Ta2O5 (ditantalum pentoxide) [#65], (010) surface, 19.5-Å-thick slab; PET-OMAD-S (machine-learned potential); surface formation energy 0.76 J/m^2